DFT results

Task: estimate the PBE+D3(BJ) result for InGa3Se4 (Cm) (+2.25% uniaxial strain along [100]).
Answer: hole mass (harmonic mean over directions) 0.217 m_e, energy relative to the unstrained cell 0.986 meV/atom and uniaxial stress, positive in tension 0.590 GPa

Q: What does GGA-PBE give for GaAlP₂ (R3m, #160)?
A: The hole mass (harmonic mean over directions) is 0.296 m_e.

Task: estimate the vdW-DF-cx result for cubic CsPbF3 (Pm-3m).
Answer: hole mass (harmonic mean over directions) 0.350 m_e

Task: estimate the r²SCAN result for SnWO₅ (Pm, #6) ((010) biaxial strain, ε∥ = +2.25%, ε⊥ = 0) (remark: doubtful).
Answer: hole mass (harmonic mean over directions) 1.995 m_e and energy relative to the unstrained cell 12.93 meV/atom

Task: estimate the PBE+D3 result for Li2O (Fm-3m).
Answer: hole mass (harmonic mean over directions) 1.352 m_e

Task: estimate the rSCAN result for Ba2ZrPbO6 (P4/mmm) (+1.2% biaxial strain in the (001) plane) (remark: doubtful).
Answer: hole mass (harmonic mean over directions) 0.872 m_e

Task: estimate the GGA-PBEsol result for Ta₃SbO₁₀ (Pm, #6) ([100] axis strained uniaxially by -0.8%) (remark: doubtful).
Answer: hole mass (harmonic mean over directions) 4.249 m_e

Task: estimate the GGA-PBEsol result for Al₈As₇Sb (Pm, #6) ([010] axis strained uniaxially by -2.4%) (remark: doubtful).
Answer: hole mass (harmonic mean over directions) 0.288 m_e

Q: What does GGA-PBEsol give for ZrC (P6₃mc, #186) ((0001) biaxial strain, ε∥ = -3%, ε⊥ = 0)?
A: The hole mass (harmonic mean over directions) is 1.003 m_e, the energy relative to the unstrained cell is 35.61 meV/atom and the mean in-plane stress, positive in tension is -12.48 GPa.

Q: What does GGA-PBEsol give for CdZn₂Se₃ (P3m1, #156)?
A: The hole mass (harmonic mean over directions) is 0.205 m_e.

Q: What does r²SCAN+rVV10 give for brucite-type CdH₂O₂?
A: The hole mass (harmonic mean over directions) is 1.137 m_e.

Q: What does vdW-DF give for Sr₂HfSnO₆ (I4/m, #87) ([110] axis strained uniaxially by -2%) (remark: doubtful)?
A: The hole mass (harmonic mean over directions) is 2.101 m_e.